Calculations on O hopping along Si³⁺-O-Si⁴⁺ at a Si(111)/SiO2 interface, model A (across 22: Si-O-Si 141°) at -2.4% strain with charge -1 with PET-MAD (a learned potential) yield a ΔE_f referenced to the atom in the Si crystal and the host at the same charge q of 4.99 eV and a reaction energy ΔE for the diffusion step of 0.000 eV. Calculations on oxygen on V(110) at +2% strain with PET-MAD (a learned potential) yield an O adatom adsorption energy (1/4 ML) of -6.43 eV, a ΔE_ads(O, 1/4 → 1/2 ML) of -5.83 eV, a ΔE_ads(O, 1/2 → 1 ML) of -4.92 eV and a ν(O–surface) at 1/4 ML coverage of 524 cm⁻¹. Calculations on the Ru (112̄3) grain boundary with F at interstitial site 1 with PET-MAD (a learned potential, grain ang: 16, relaxed ang: 11) yield a segregation energy per defect of -1.89 eV, a grain boundary energy of 0.518 J/m² and a volume expansion per unit boundary area of 0.508 angstrom. Calculations on Si hopping along Si³⁺-O-Si⁴⁺ at a Si(110)/SiO2 interface, model C (across 13: Si-O-Si 136°) at +3.2% strain with HSE06 (VASP, on relaxed structures) yield a formation energy E_f relative to the atom in bulk crystalline Si of 2.49 eV and a reaction energy ΔE for the diffusion step of 0.073 eV. Calculations on interstitial In in the amorphous film of an a-Ti₀.₅₀(Si,Ge)0.50/Si₀.₅Ge₀.₅ contact (site 3, 3 Ge and 3 Si neighbors, sample 11) with PET-MAD (a learned potential, unrelaxed) yield a segregation energy E_seg from the bulk of 0.194 eV. With HSE, we obtain for C hopping along Si⁰-Si³⁺-O at a Si(110)/SiO2 interface, model A (entry 8: Si-Si 2.34 Å, Si-O-Si 134°) at -5.0% strain a formation energy E_f relative to the atom in bulk crystalline Si of 0.453 eV and a reaction energy ΔE for the diffusion step of 3.70 eV. Calculations on the C-doped a-Ti₀.₅₀(Si,Ge)0.50/Si₀.₅Ge₀.₅ interface (sample 12, dopant on Si site 1 of the film, next to 1 Ti, 1 Ge and 3 Si) with r²SCAN (VASP, relaxed) yield a segregation energy E_seg from the bulk of -0.0761 eV, a ΔΦ_Bn of -0.179 eV and a volume change on adding the dopant of -18.8 Å³. With HSE, we obtain for O diffusion at the SiO₂/Si(001) interface via the CH₂–Si⁴⁺–CH₂ path with both CH₂ groups replacing O (model A, around 10, ∠Si–O–Si = 134° and 118°, ε = +7.0%) a reaction energy ΔE for the diffusion step of -0.396 eV and an E_m of 4.31 eV. Calculations on the nitrogen jump from one O-site NH to another via Si⁴⁺, around site 19 (Si-O-Si bond angles 139° and 147°) in model A of the Si(110)/SiO₂ interface strained by -1.2% with PET-MAD (a learned potential) yield a reaction energy ΔE for the diffusion step of -0.111 eV and an E_m of 2.07 eV. Calculations on the interfacial Zn hop in Si(110)/SiO₂ (model B, O-Si⁴⁺-O route around site 23, ∠Si-O-Si 139°/128°) with PET-MAD (a learned potential) yield a reaction energy ΔE for the diffusion step of -0.910 eV and an E_m of 0 eV. Calculations on a Ru (101̄1) GB whose interstitial sites 1 and 2 are occupied by C and O solutes respectively with r²SCAN yield a segregation energy per defect of -0.916 eV, a grain boundary energy of -1.65 J/m², a volume expansion per unit boundary area of 0.920 angstrom and a specific GB resistivity γ of 1.397 fΩ m². With PET-MAD (a learned potential), we obtain for a (10-12) grain boundary in Ru with O in hole 1 and O for its tight atom a segregation energy per defect of -1.42 eV, a grain boundary energy of -1.91 J/m² and a volume expansion per unit boundary area of 0.905 angstrom.